DFT results

Within r²SCANh, tetragonal SrLa2Cu2O6 [I4/mmm] is found to have an electronic band gap (r2SCANh hybrid meta-GGA) of 2.09 eV and a ΔE_g (smallest vertical gap minus band gap, r²SCANh) of 0.38 eV.
orthorhombic GeNCl [Pmn2_1] was studied in r²SCAN+D4, where its net spin moment equals 0.00 μB per atom.
cubic TaVCo2 [Fm-3m] was studied in r²SCAN, where its shear modulus μ equals 91 GPa and its E-modulus equals 238 GPa.
Measurements on Fe(IO3)3 (phase not stated) find a density of 4.8 g/cm³ (293 K). Fe(IO3)3 [P63] was studied in r²SCAN, where its crystallographic density D_x equals 5.05 g/cc, its energy relative to competing phases equals 30 meV per atom and its cohesive energy per atom equals 3.13 eV per atom.
Within r²SCAN+rVV10, trigonal ZnPtTe2Br2 [P3m1] is found to have an atomic volume of 27.2 Å3/atom.
Within GGA-PBE, tetragonal BaHgTe [P4/nmm] is found to have an atomic volume of 39.0 Å3/atom.
triclinic SrHf3O4N2 [P1] was studied in r²SCAN, where its atomic volume equals 13.2 Å3/atom.
Within r²SCAN+rVV10, monoclinic La6N2TeI2 [C2/m] is found to have a crystallographic density D_x of 6.64 g/cc, an energy relative to competing phases of 9 meV per atom, a cohesive energy per atom of 5.04 eV per atom and a density of states at the Fermi level of 0.31 per eV per atom.